Compound & Method & Remark & Log10 of the forward rate constant in s⁻¹ (200 °C) & Log10 of the forward rate constant in s⁻¹ (300 °C) & Log10 of the forward rate constant in s⁻¹ (400 °C) & Log10 of the backward rate constant in s⁻¹ (300 °C, per site at unit coverages) \\
\hline
dissociation step *CHCCH → *CHC + *CH on the (111) facet of Rh & harmonic transition-state theory on rev-vdW-DF2 & this method missed its lab check on barriers & 0.6 & 2.8 & 4.4 & 1.9 \\
AlFI(ads) → AlF(ads) + I(ads) on NiAl(110) with mixed Al/Ni termination & harmonic transition-state theory on r2SCAN+rVV10//rev-vdW-DF2 & the same calculation in rev-vdW-DF2 missed its lab check on barriers & 11.1 & 11.4 & 11.6 & 9.6 \\